First-principles data

C8H7NO4S (space group P-1) by r²SCAN+rVV10 shifted to the HSE06 gap -> static index of refraction (electronic only) 1.95, electronic part of the relative permittivity (εel) 3.80, refractive index n (λ = 589 nm) 2.15, long-wavelength Δn 0.775, Δn(589 nm) 1.176, direct optical absorption onset E_onset at 1 μm⁻¹ 2.70 eV
Nb2CoNi3 (space group P63/mmc) by r²SCAN -> colour parameter L* 84, CIE a* 1, CIE 1976 b* coordinate 4, C* 4
Mg2Zn3Ga3 (space group Pmmm) by r²SCAN -> real part of the dielectric function at 633 nm -43, ε2 at 633 nm 30
Sc3Mg3PtAu2 (space group P-62m) by r²SCAN -> interband imaginary permittivity ε″ at 3 eV 7.3, interband imaginary permittivity ε″ at 5 eV 8.9
Ti5NbC5 (space group C2/m) by r²SCAN -> unscreened Drude plasma energy 3.34 eV, smallest principal Drude plasma energy ħω_p 3.21 eV, lowest plasmon frequency 22.55 eV, solar absorptivity of the opaque material 48 %, visible light transmittance of a 10 nm film 29 %, hyperbolic spectral bandwidth Δ(ħω) 0.00 eV
Rh5Zn2SiB2 (space group P4/mbm) by r²SCAN -> number of electrons in occupied 2p states per B atom 2.5, barycentre of the filled part of the B 2p band referenced to the Fermi energy -5.14 eV
LaAgOS (lanthanum silver oxysulfide) (space group P4/nmm) by r²SCAN -> hole effective mass in the ab plane 0.72 m₀, effective hole mass along the crystallographic c axis 1.5 m₀
LaSc5Rh4 (space group P4/mmm) by r²SCAN -> partial DOS of La 5d states at EF per eV and La atom 1.22, partial DOS of La 4f states at EF per eV and La atom 0.16, partial DOS of Sc 3d states at EF per eV and Sc atom 0.37, partial DOS of Rh 4d states at EF per eV and Rh atom 0.28